r2SCAN+D3(BJ) run on MoS8V3 in P1, no. 1 finished: N(E) within ~0.4 eV of EF = 0.301 states/eV per atom, spin polarization near the Fermi level = -24.26 %, highest spin moment of any atom = 1.066 μB
r2SCAN+D3(BJ)-ATM run on C2Ta3 in R-3m, no. 166 finished: N(E) within ~0.4 eV of EF = 0.311 states/eV per atom
r2SCAN+SOC run on AlInZr6 in Pm-3, no. 200, neutral vacancy on the In sublattice, 32-atom supercell finished: N(E) within ~0.4 eV of EF = 1.105 states/eV per atom
r2SCAN+rVV10 run on 6R-TaSe2 in R3m finished: N(E) within ~0.4 eV of EF = 0.535 states/eV per atom
r2SCAN+rVV10 run on Al4Ba2CuGa3 in P-4m2, no. 115, neutral vacancy on the Ba sublattice, 30-atom supercell finished: N(E) within ~0.4 eV of EF = 0.366 states/eV per atom
HSE run on PRhTi in P31m, no. 157, neutral Rh-on-Ti antisite defect, 27-atom supercell finished: N(E) within ~0.4 eV of EF = 0.410 states/eV per atom
SCAN+rVV10 run on KBa3Nb4O12 in P4/mmm, C substituting for O (site 3 of 3), 1 in 24 finished: N(E) within ~0.4 eV of EF = 0.190 states/eV per atom
r²SCAN run on Al9Cu4Pt2 in R3, no. 146 finished: N(E) within ~0.4 eV of EF = 0.220 states/eV per atom
r2SCAN+SOC run on In3Ni in P4_2/mnm, no. 136, substitutional Pb impurity at the In site (6-fold site), 1 out of 24 finished: N(E) within ~0.4 eV of EF = 0.470 states/eV per atom
optPBE-vdW run on Ca2Ge4Ir3Pd in P-4m2, no. 115, neutral Pd-on-Ca antisite defect, 30-atom supercell finished: N(E) within ~0.4 eV of EF = 0.455 states/eV per atom
r²SCAN run on Hf2Se5Te3 in Pm, no. 6 finished: N(E) within ~0.4 eV of EF = 0.135 states/eV per atom, Voigt–Reuss–Hill shear modulus = 28.20 GPa, aggregate Young's modulus Y (VRH) = 66.97 GPa, energy of mixing ΔE_mix (reference states: HfTe4 and HfSe4, both in space group P4/mcc) = -1.724 meV atom⁻¹, νH = 0.188, polycrystalline longitudinal sound velocity = 3.289 km s⁻¹
GGA-PBEsol run on CaGaNi2 in C2/m, no. 12 finished: N(E) within ~0.4 eV of EF = 0.526 states/eV per atom
LDA+SOC run on Ga6MgZn in P4/mmm, no. 123, neutral vacancy on the Mg sublattice, 32-atom supercell finished: N(E) within ~0.4 eV of EF = 0.371 states/eV per atom
r2SCAN+D3(BJ) run on C3Nb2Y2 in P-1, no. 2, neutral N at an interstitial site, 35-atom supercell finished: N(E) within ~0.4 eV of EF = 0.384 states/eV per atom
OFR2 run on Ge3Pb3Sn2 in Fmm2, no. 42 finished: N(E) within ~0.4 eV of EF = 0.189 states/eV per atom
r²SCAN run on In3Al3N5As in Cm finished: N(E) within ~0.4 eV of EF = 0.072 states/eV per atom